## Ni2PtPd (#25)
EAM (force field) results
lowest optical phonon frequency at Γ (imaginary shown as negative): 84.13 1/cm

## Si2GeSn (#6), (010)-plane biaxial strain: +4.5%
PET-MAD-S 1.6 (machine-learned potential) results
lowest optical phonon frequency at Γ (imaginary shown as negative): 57.68 1/cm

## Hf2C (#166)
PET-OMat-S (machine-learned potential) results
lowest optical phonon frequency at Γ (imaginary shown as negative): 126.2 1/cm

## InAlNSb (P3m1), +2% uniaxial strain along [0001], other dimensions held
DFT-PBE results
lowest optical phonon frequency at Γ (imaginary shown as negative): 63.67 1/cm

## Sn2ZrPb3O9 (#25)
SevenNet-l3i5 (machine-learned potential) results
lowest optical phonon frequency at Γ (imaginary shown as negative): -57.89 1/cm

## LiBSe2 (#8)
PET-OMat-S (machine-learned potential) results
lowest optical phonon frequency at Γ (imaginary shown as negative): 32.91 1/cm

## 3C-SiC, under biaxial strain of +1.5% in the (001) plane, other dimensions fixed
DFT-PBEsol results
lowest optical phonon frequency at Γ (imaginary shown as negative): 759.0 1/cm

## ScBSb2 (#38)
SevenNet-0 (machine-learned potential) results
lowest optical phonon frequency at Γ (imaginary shown as negative): -300.7 1/cm

## CuInO (#12)
DFT-PBE results
lowest optical phonon frequency at Γ (imaginary shown as negative): -58.53 1/cm

## Si5C3Ge2 (#160)
MACE-MPA-0 (machine-learned potential) results
lowest optical phonon frequency at Γ (imaginary shown as negative): 57.21 1/cm

## w-BN (#186), (10-10)-plane biaxial strain: -1%
non-SCC DFTB (tight binding) results
lowest optical phonon frequency at Γ (imaginary shown as negative): 468.1 1/cm

## AgNaClBr (#160)
PBE+D3 results
lowest optical phonon frequency at Γ (imaginary shown as negative): 68.42 1/cm

## HfTiSi (#194), (0001)-plane biaxial strain: +2.4%
DFT-PBEsol results
lowest optical phonon frequency at Γ (imaginary shown as negative): 104.0 1/cm

## HfZrMg2S6 (#146)
PET-OMat-S (machine-learned potential) results
lowest optical phonon frequency at Γ (imaginary shown as negative): 75.01 1/cm

## CuAgS (#63), (001)-plane biaxial strain: +3%
PET-OMat-S (machine-learned potential) results
lowest optical phonon frequency at Γ (imaginary shown as negative): 38.27 1/cm

## PdPtZn2 (P4/mmm)
SevenNet-0 (machine-learned potential) results
lowest optical phonon frequency at Γ (imaginary shown as negative): 81.20 1/cm